When the vacancy–lithium complex (V_{O}–Li_{Mg}) in magnesia (Fm-3m, no. 225) (most stable configuration of each charge state) is calculated with DD-r²SCAN (remark: not checked against measurements), the relaxation volume in charge state 0 is 0.8 Å^3.